double perovskite Ca2ScSbO6 by HSE06 => heat of formation -2.79 eV per atom